Computed values

Calculations on Ba<sub>2</sub>CoPtN (P4/mmm, #123) (pressurized to 4 GPa) with DFT-PBEsol yield a magnetic moment of 0.0 μB/atom.